Os (osmium) (No. 194), isolated 1.08 nm thick (0001) slab, 5 atomic planes, ordered array of 7.7 H adatoms per nm² on the upper surface, at 300 K, current flow in the [11-20] direction, resolved by projecting onto atom-centered spheres | DFT (r2SCAN) | ballistic conductance fraction on the H adatoms 0.2 % | relative contribution of atomic layer 1 from the top to the ballistic conductance 24.5 % | relative contribution of atomic layer 2 from the top to the ballistic conductance 16.5 % | relative contribution of atomic layer 3 from the top to the ballistic conductance 16.2 % | relative contribution of atomic layer 4 from the top to the ballistic conductance 17.3 % | relative contribution of atomic layer 5 from the top to the ballistic conductance 25.4 %
a-Si3N4 (NH2 areal density = 4.3 nm⁻², NH areal density = 4.3 nm⁻²), etch step (*N)2SiF2 + HF(g) → (*N)SiF3 + *NH (HF breaking the Si-N back bond, with a neighbouring group of the surface as the proton's relay; once the site has reacted with 1 HF), cleavage of the 1.73 Å bond of the Si initially coordinated by F at 1.59 and 1.60 Å and N at 1.72 and 1.73 Å, cell area 1.16 nm² | RPBE//r2SCAN+rVV10 (remark: r2SCAN+rVV10 missed its lab check on barriers; its edge-sharing tetrahedra may be unusually reactive; one patch of a glass that a learned potential made; one site of one small amorphous model; the surface is metastable, as it has a lower form) | reaction barrier measured from the adsorbed initial state 0.85 eV | ΔETS vs. isolated reactants 0.45 eV | reverse barrier 1.56 eV
dissociation of adsorbed SiH2I2 into adsorbed SiH2I and adsorbed I on Ni-terminated δ-Ni2Si(100), axes ordered b < a < c, at a CO precoverage of 5.7 nm⁻², lateral cell area: 1.05 nm² | r2SCAN+rVV10//rev-vdW-DF2 (remark: the same calculation in rev-vdW-DF2 missed its lab check on clean surfaces' barriers; the layer rearranges into a higher form than its reference, and a lower one may exist) | reverse activation barrier from the separately adsorbed products 1.20 eV | saddle-point energy with respect to the gaseous reactant -1.38 eV | ΔΔE_TS (covered − clean, each vs. gas phase) 1.14 eV
reaction Ru(cymene)(chd)* → Ru(cyclo[C(CH(CH2)(CH3))CHCHC(CH3)CHCH])(chd)* + H* on Ru(10-15), chd: 1,3-cyclohexadiene, cymene: p-cymene | RPBE//rev-vdW-DF2 (remark: an adsorbate's ring lies on the surface, and has nearly left its metal) | activation energy from the adsorbed reactant 1.01 eV
gas-phase ligand exchange between TaH2(CH3)Cl2 and AlH3 to form TaH3Cl2 and AlH2(CH3) | collision-limit rate theory on PBE0-D3(BJ)//ωB97X-D3(BJ) (remark: not checked against measurements; no saddle was found, and the real rate may be far lower; the pair may be trapped as a complex) | upper bound on log10(k∞/cm³ molecule⁻¹ s⁻¹) at 100 °C -9.4 | upper bound on log10(k∞/cm³ molecule⁻¹ s⁻¹) at 200 °C -9.3 | upper bound on log10(k∞/cm³ molecule⁻¹ s⁻¹) at 300 °C -9.3 | upper bound on log10(k∞/cm³ molecule⁻¹ s⁻¹) at 400 °C -9.3
protonolysis reaction Ga(C2H5)3 + CH3C(O)OH → Ga(CH3C(O)O)(C2H5)2 + C2H6 in the gas phase | r2SCAN-D4//ωB97X-D3(BJ) | heat of reaction ΔH at 298 K -176.2 kJ/mol
Pt(CH2CHCH2)2* + O* -> Pt(CH2CHCH2)(CH2CCH2)* + OH* on Pt (111) | optB88-vdW//rev-vdW-DF2 (remark: the same calculation in rev-vdW-DF2 missed its lab check) | Ea relative to separately adsorbed reactants 1.36 eV
amorphous 2:1:3 indium-gallium-zinc oxide, O atom (bonded to 1 In, 1 Ga and 1 Zn; 2.66 Å from the defect) at interstitial H (charge -1; as H on metal; nearest metals Zn at 1.6 Å, Zn at 1.7 Å, Zn at 2.8 Å, Zn at 2.8 Å and Ga at 3.0 Å) | DFT (r2SCAN) (remark: such values missed their lab check; a learned potential made the glass; usually not the lowest form at this charge) | ¹⁷O C_Q 5.08 MHz | quadrupolar asymmetry 0.28
the reaction CH3Br* → CH3* + Br* on Si/Ti-terminated C54-TiSi2(131) (axes a < b < c) | optB88-vdW//rev-vdW-DF2 (remark: not checked against measurements) | reaction energy relative to isolated adsorbed species, without coadsorbate interactions -1.77 eV
Cr_Ga at the 180° (21-30) domain wall in wurtzite GaN, IDB* model, kink interval 2½ cells, step mechanism: kink motion, charge: 0, wall area per defect: 87 Å² | r2SCAN+rVV10 (remark: not checked against measurements) | barrier to the wall stepping through the defect in the more favourable direction 0.953 eV | harder-direction activation barrier for a domain-wall step across the defect 0.967 eV | overall barrier to wall passage through the defect, lower-barrier direction 1.423 eV | highest overall energy barrier for domain-wall motion past the defect in the harder direction 1.424 eV | activation energy for motion of an equal area of pristine domain wall 1.138 eV
monolayer of In2SeTe2 adopting the α-In2Se3 structure, layer sequence Te–In–Te–In–Se from top to bottom, relaxed starting from the polar arrangement, bottom metal 4-fold, top metal 6-fold coordinated | DFT (r2SCAN) (remark: not checked against measurements; rough, as the gap is nearly or fully closed) | thickness t between the top and bottom planes of atoms 7.20 Å | signed height of the middle anion over the average metal z 0.448 Å | out-of-plane polarization P_2D (positive upward) -7.03 pC/m | V(top vacuum) − V(bottom vacuum) -0.794 V
MgO (magnesium oxide) (No. 225), substitutional Mn impurity at the Mg site (MnMg), charge +2, spin 3/2, about Oh symmetry, nucleus: Mg with 6 O at 2.06 to 2.13 Å, 3.0 Å from the atom with the most spin, mean of 12 alike | r2SCAN on HSE06 geometries (remark: the isotropic part lacks core polarization) | ²⁵Mg Fermi contact term a_iso -0.57 MHz | axial component b of the ²⁵Mg hyperfine tensor (A∥ = A_iso + 2b) -0.20 MHz
H_i near the interfaces of the ZrO2/SiO2/Si(001) stack, 2.1 Å into the amorphous SiO2 from interface 2, the first interface of SiO2 with ZrO2, bonded to 1 O at charge +1, bonded to 1 Zr at charge -1, Fermi level at the VBM of Si, against H2 molecules | HISS (remark: one site in one model; not checked against measurements) | formation energy, charge state +1 -0.09 eV | formation energy, charge state -1 0.89 eV
clean (10-10) facet of AlN, ordered monolayer of the thiol C7H8S (R-SH → RS* + H*, R = benzyl, H* on a surface anion), areal density 2.59 nm⁻², 2-molecule supercell | BEEF-vdW on rev-vdW-DF2 geometries (remark: not checked against measurements) | average reaction energy per adsorbate (uncoated surface and gas as reference, negative = favourable) -3.07 eV
monoclinic gallium oxide, Be-C pair (BeGa–CO), charge 0, spin 1/2, on the Ga site with 4 O at a mean 1.84 Å and the O site with 3 Ga at a mean 1.87 Å, about C1 symmetry, nucleus: Ga with 4 O at 1.92 to 2.19 Å and 1 C at 1.99 Å, 1.99 Å from the atom with the most spin | DD-PBE0 on HSE06 geometries (remark: this charge is never the stable one) | nuclear quadrupole coupling constant (NQCC) of gallium-69 -45.5 MHz | spin density integrated over the atom's Voronoi cell 0.005 electrons
rhombohedral LaAlO3 (R-3c), Co on Al's site, net spin 2 μB at charge 0 and 3 μB at charge -1, in a metastable form at charge 0 | DFT (r2SCAN) (remark: a lower electronic state was found; such values missed their lab check) | E(q = 0, Req of q = -1) − E(q = 0, Req of q = 0) 1.00 eV | SHR in charge state 0, from the geometry of charge state -1 18 | ħω_eff, charge state q = 0, along the 0/-1 configuration coordinate 49 meV | E(q = -1, Req of q = 0) − E(q = -1, Req of q = -1) 1.07 eV | SHR in charge state -1, from the geometry of charge state 0 19 | ħω_eff, charge state q = -1, along the 0/-1 configuration coordinate 49 meV
amorphous HfO2 on amorphous Al2O3, O atom (bonded to 3 Hf at 2.04 to 2.16 Å; 5.1 Å from the defect's centre; 5.8 Å into the amorphous HfO2 from the other interface) at an O vacancy (charge -2; spin moment 2 μB; 5.1 Å into the amorphous HfO2 from the interface) in a stack | r2SCAN ΔSCF on HSE06 geometries (remark: atoms' shifts narrowly missed their lab check; one small model of the interface; the mean of any spin-split line; includes a wider rearrangement of the stack) | defect-induced shift in the O 1s binding energy of the same atom -0.34 eV
zinc-blende gallium arsenide (No. 216), C-vacancy pair (CAs–VGa), total magnetic moment 1 μB for q = -1 and 2 μB for q = -2, metastable configuration at q = -1 | HISS (remark: may be a broken-symmetry spin state; the pair isn't bound at some charges; such values missed their lab check) | photon energy of vertical emission on electron capture at charge -1, if radiative 0.81 eV | vertical absorption energy for exciting a valence band electron to the defect at charge -1 0.91 eV
amorphous ZnSnO3, reaction Sn-O + H2 → Sn-H + H-O of one molecule with one Sn-O bond, at one 1.96 Å bond picked for a low product, with the attacked Sn bonded to 5 O, and the leaving O to 1 Sn and 2 Zn at angles of 110° and 112° to the bond, in the product | r2SCAN+rVV10 (remark: a learned potential made the glass; other bonds change too; reducing the cations instead may be far more favourable; the attacked bond doesn't fully break) | Bader atomic charge Q of the attacked tin centre 2.40 e | AIM charge on the departing oxygen atom -1.28 e | QTAIM charge of the molecule's attacking H atom -0.39 e | net Bader charge on the transferring H 0.62 e
amorphous 2:1:1 indium-gallium-zinc oxide, In atom (bonded to 6 O; 3.38 Å from the defect) at an O vacancy (charge +2; the missing O was bonded to 2 In and 1 Ga; nearest metals In at 2.0 Å, In at 2.3 Å, Ga at 2.5 Å, In at 3.1 Å and In at 3.4 Å) | DFT (r2SCAN) (remark: such values missed their lab check, which had only other elements; a learned potential made the glass; includes a lasting rearrangement of the glass) | ¹¹⁵In quadrupolar coupling constant C_Q 174 MHz | quadrupolar asymmetry 0.83
gas-phase reaction TiCl3F + HCl → TiCl4 + HF | transition-state theory with Eckart tunneling on r2SCAN-D4//ωB97X-D3(BJ) (remark: the same calculation in ωB97M-V missed its lab check on rates) | decadic logarithm of the reaction rate constant in cm³ per molecule per second at 100 °C in the high-pressure limit -19.8 | decadic logarithm of the reaction rate constant in cm³ per molecule per second at 200 °C in the high-pressure limit -18.4 | decadic logarithm of the reaction rate constant in cm³ per molecule per second at 300 °C in the high-pressure limit -17.5 | decadic logarithm of the reaction rate constant in cm³ per molecule per second at 400 °C in the high-pressure limit -16.8
H_O in a-InWO (In:W = 5:1), charge state 0, H bonded to two W atoms (1.92 and 1.95 Å), closest O 2.30 Å away from H | DFT (r2SCAN) (remark: a learned potential made the glass) | net charge on H by Bader partitioning -0.47 e
low-density non-crystalline InGaZnO4 (mass density 4.75 g/cm³), O vacancy holding one H (charge 0; as H on metal; the missing O was bonded to 2 In and 1 Ga; nearest metals Ga at 1.8 Å, In at 2.3 Å, Zn at 2.9 Å, In at 3.0 Å and Ga at 3.1 Å) | DFT (r2SCAN) (remark: not checked against measurements; a learned potential made the glass; this form is never the stable one in HSE06) | standard deviation of the complete electron paramagnetic resonance line shape from hyperfine coupling to indium, gallium and hydrogen nuclei 749.7 mT | standard deviation of the full EPR spectrum due to In, Ga and H hyperfine splittings excluding the largest-contributing nucleus 24.6 mT | participation ratio P of the spin distribution (~170-atom cell, whole cell = 1) 0.019
gas-phase adduct of Pt(CH3)2 with PH3 preceding oxidative addition to form PtH(CH3)2(PH2), S = 0 | r2SCAN-D4//ωB97X-D3(BJ) (remark: not checked against measurements; strong spin-orbit coupling is left out) | H − H(separated reactants) at 298 K -125.0 kJ/mol
aqueous GaF2(H2O)-OGa(OH)2(H2O) + H2O2 reaction (Ga–O cleaved, etchant O–O bond preserved, Ga2O3 cluster model), 3 extra explicit H2O, [etchant] = 1 M, incoming ligand coordinates to the metal first | LC-ωPBE-D3(BJ)/SMD//B3LYP-D4 (remark: this method missed its lab check; includes the metal's uptake of water; the metal may hold too few waters; forms with a further bridge, which can be much lower, were left out) | free energy of the pre-reaction complex with respect to the isolated reactants at 25 °C -20.1 kJ/mol | ΔG‡(TS1) vs. separated reactants (Ga–O formation + H transfer, 25 °C) 17.3 kJ/mol | ΔG(INT) relative to isolated reactants (bond unbroken, new metal-bound group other than H₂O, T = 25 °C) -6.4 kJ/mol | free energy of the second transition state (Ga–O bond breaking) relative to the isolated reactants at 25 °C 27.2 kJ/mol | ΔG(separated reactants → product complex) at 25 °C 6.6 kJ/mol
m-hafnium oxide, Sn-Sn pair (SnHf–SnHf), charge +1, spin 1/2, about C1 symmetry, nucleus: Sn with 6 O at 2.03 to 2.20 Å, part of the defect, 3.88 Å from the atom with the most spin | hybrid DFT (HSE06) (remark: the isotropic part lacks core polarization) | tin-119 hyperfine tensor eigenvalue with the smallest absolute value 16.0 MHz | principal ¹¹⁹Sn hyperfine coupling constant of intermediate magnitude 16.4 MHz | A(¹¹⁹Sn) principal value (largest in magnitude) 17.5 MHz
phosphorus on Mo sites in the tetragonal MoSi2(110) / N-terminated TiN(111) coincidence interface, Γ = 1/0.71 atoms/nm², 4:9 interface supercell, twisted by 0.1°, TiN lattice strained 0.9% and 0.6% | DFT (r2SCAN) (remark: this method missed its lab check; an idealized interface, with no sites tried inside the TiN; the fracture surfaces are metastable) | change in Griffith work of interfacial separation per solute atom (Rice-Wang, negative if embrittling), solute on the MoSi2 fracture surface -2.89 eV | change in work of separation per unit area, solute on the MoSi2 fracture surface -0.65 J/m2
amorphous 4:1:1 indium-gallium-zinc oxide, O atom (bonded to 4 In; to 3 In and 1 Zn without the defect; 2.35 Å from the defect) at an O vacancy with one H 2.6 Å away (charge -1; as H on metal; the missing O was bonded to 3 In and 1 Zn; the metals nearest to the vacant site are Ga at 1.7 Å, In at 1.7 Å, In at 2.5 Å, In at 2.9 Å and Zn at 3.2 Å) | DFT (r2SCAN) (remark: such values missed their lab check; a learned potential made the glass; metals trap two of the electrons, and in HSE06 such forms are almost never as stable as charge +1) | ¹⁷O C_Q -2.21 MHz | quadrupolar asymmetry 0.61
hexagonal lanthanum oxide (No. 164), Si-Y pair (SiLa–YLa), charge 0, spin 1/2, about Cs symmetry, nucleus: Si with 4 O at 1.64 to 1.68 Å, 1 Y at 3.19 Å and 2 La at 3.24 Å, part of the defect, 3.19 Å from the atom with the most spin | DD-PBE0 on HSE06 geometries (remark: this charge is never the stable one) | spin density integrated over the atom's Voronoi cell 0.004 electrons
Ga-Zn-O in the amorphous phase (Ga:Zn at. ratio 1:2), Zn atom (neighbours O at 1.85, 1.90, 2.03 and 2.31 Å; nearest metal Zn at 2.82 Å; 2.3 Å from the defect) at an O vacancy (charge +2; the missing O was bonded to 1 Ga and 2 Zn; nearest metals Zn at 2.3 Å, Zn at 2.6 Å, Ga at 2.9 Å, Zn at 3.1 Å and Zn at 3.1 Å) | DFT (r2SCAN) (remark: such values missed their lab check; a learned potential made the glass; the sign means little, as η is near 1) | ⁶⁷Zn quadrupole coupling constant (C_Q) 38.8 MHz | quadrupolar asymmetry 0.98
P-4m2 InAlP2 doped with 3.4×10^20 cm^-3 Te on P sites (1.56% substitution), ordered alloy, neutral dopants in a periodic supercell, undoped r2SCAN lattice parameters, without SOC | TASK on r2SCAN geometries (remark: not checked against measurements) | εF − εc for rigid undoped-host bands at matched electron concentration 0.064 eV | D(EF) for rigid bands of the pure host at matched electron density 2.7e+21 per eV per cm³
cubic cadmium telluride, substitutional Ta impurity at the Cd site (TaCd) | r2SCAN+rVV10 with HSE06 band edges (remark: spin-orbit coupling matters here, and is left out; less sure for a partly filled d or f shell) | transition level ε(2+/1+) measured from the VBM 0.46 eV | transition level ε(2+/1+) measured down from the CBM 1.11 eV